Calculated properties

r2SCAN gives PtCo5Si3 (Amm2, #38) a net magnetization of 0.59 μB per atom. PW91 predicts that NiCu2 (Fm-3m, #225) (in the NiPt2 lattice) has a net magnetization of 0.00 μB per atom. PBE predicts that Lu2NiAlO6 (P4/mmm, #123) (P = 4.5 GPa) (remark: doubtful) has a net magnetization of 0.04 μB per atom. PBE predicts that Sr2ZnMnAs3 (C2/m) has a net magnetization of 0.57 μB per atom. PBE predicts that RbYV2O6 (P4/mmm, #123) has a net magnetization of 0.19 μB per atom. LDA predicts that Cu2Cr2PAs (P4mm) (+3.6% shear strain between [110] and [001]) has a net magnetization of 0.03 μB per atom. LDA gives B2 MnHg (biaxial ε∥ = +1.5%, (111) plane) a net magnetization of 0.00 μB per atom. LDA predicts that CrCo2Al (Fm-3m) (+1.5% biaxial strain in the (111) plane) has a net magnetization of 0.75 μB per atom. As measured, unstrained CrCo2Al (Fm-3m) has a saturation moment per atom of 0.388 μB (ground state). LDA (VWN) gives TiAgGa2 (Fm-3m, #225) a net magnetization of 0.01 μB per atom. PBEsol predicts that KEuHfWO6 (F-43m, #216) (P = 1.5 GPa) has a net magnetization of 0.69 μB per atom. PBE+U gives PrBi2O4I (P4/mmm, #123) (P = 4 GPa) a net magnetization of 0.25 μB per atom. LDA gives ilmenite-type MnSnO3 (-2.25% biaxial strain in (0001), no Poisson relaxation) a net magnetization of 0.00 μB per atom. PBEsol gives W2IrCo5 (Amm2) a net magnetization of 0.18 μB per atom. PBE+U gives CoFe2O4 (Fd-3m, #227) (biaxial ε∥ = -2%, (001) plane) a net magnetization of 1.86 μB per atom. Experiment gives unstrained CoFe2O4 (spinel, Fd-3m) a saturation moment per atom of 0.529 μB (0 K). PBEsol predicts that CoPt2Cu (I-4m2, #119) has a net magnetization of 0.58 μB per atom. PBE+U predicts that CoO (R3m, #160) (biaxial ε∥ = -3%, (0001) plane) has a net magnetization of 0.00 μB per atom. SCAN predicts that cubic SrRuO3 has a net magnetization of 0.40 μB per atom. When SrRuO3 (perovskite) is measured, the saturation moment per atom is 0.32 μB (approximate, ground state). r2SCAN gives Ti2CrMoAl12 (P4/mmm, #123) a net magnetization of 0.13 μB per atom. HSE06 gives CuAgCr2Ti2S8 (Imm2, #44) (+3% uniaxial deformation along [100]) a net magnetization of 0.43 μB per atom. PBEsol gives RuIrAg2Al5 (Pmm2, #25) a net magnetization of 0.08 μB per atom. r2SCAN gives Ti3V3C4 (P3m1, #156) a net magnetization of 0.23 μB per atom. PBE+U predicts that Li6Mn5O12 (C2) has a net magnetization of 0.74 μB per atom. PBEsol gives RuRhCo2 (Cm) a net magnetization of 0.77 μB per atom. PBE gives Ni4FeRu3 (R-3m) (at 7.5 GPa) a net magnetization of 0.50 μB per atom.